formula & symmetry & case & functional & remark & result & lab value \\
\hline
trigonal hafnium tin selenide (HfSnSe$_4$) & P$\bar{3}$m1 & - & PBE & - & calculated widest gap near the Fermi level 0.293 eV; calculated gap between filled and empty levels 0.293 eV & - \\
trigonal SnSeTe (11$\bar{2}$0) & P3m1 & thickness t = 6.2 Å & r²SCAN & - & density of states within about 0.2 eV of the Fermi level 0.282 states/eV per atom & - \\
tetragonal AuAg$_9$In$_2$ intermetallic & P4/mmm & neutral native Au interstitial, vs. pure elements, 24 atoms/cell & revPBE+D3(BJ) & doubtful: it includes the strain energy of another functional's geometry & formation energy 3.71 eV & - \\
HfZrO4 & P-4m2 & neutral Zr vacancy, 24-atom cell & HSE06@PBE & - & calculated widest gap near the Fermi level 3.218 eV; calculated gap between filled and empty levels 1.542 eV; net spin moment of the cell 4 μB; largest spin moment on one atom 0.407 μB & - \\
orthorhombic Zr$_2$CoFeIn intermetallic & Cmmm & - & PBE & - & volume 17.5 Å³/atom & - \\
NbMoSe3Te & P3m1 & neutral Se vacancy (site 2 of 3), 24-atom cell, from the pure elements & LDA & doubtful: it includes the strain energy of another functional's geometry & formation energy 2.59 eV & - \\
orthorhombic In$_2$AlPSb$_2$ (0 1 0) & Imm2 & thickness t = 8.8 Å & PBE & - & ionization potential 4.51 eV & - \\
monoclinic In$_3$Ga$_3$AsP$_5$ & Cm & - & HSE06 & doubtful: it includes the strain energy of another functional's geometry & energy of mixing from InGaAs2 and InGaP2 in the R3m structure 10.43 meV/atom & - \\
Se & C2 & - & vdW-DF-cx & - & shear modulus (Hill average) 23.83 GPa; Young's modulus (Hill average) 59.41 GPa; Poisson's ratio (Hill average) 0.246; longitudinal speed of sound in a polycrystal 3.619 km/s; transverse speed of sound in a polycrystal 2.100 km/s; elastic Debye temperature 239.6 K & Se (amorphous): Young's modulus = 9.86 GPa (ultrasonic sound velocity), Poisson's ratio = 0.327 (derived from measured elastic constants), longitudinal speed of sound = 1.83 km/s, transverse speed of sound = 0.96 km/s (290 K); Se (gray, P3121): shear modulus = 6.46 GPa; Se (phase not stated): Debye temperature = 150 K (calorimetric, at T about half the Debye temperature) \\
monoclinic Al$_4$P$_2$AsSb & Pm & - & r²SCAN & - & electron effective mass 0.31 m_e & - \\
triclinic CdZnAsPS$_6$ & P1 & - & rev-vdW-DF2 & - & electron effective mass 0.26 m_e & - \\
rhombohedral GeSi$_2$N$_4$ & R3m & C-on-N substitution (site 4 of 4), 1 of 16 replaced & PBEsol & doubtful & largest spin moment on one atom 0.134 μB & - \\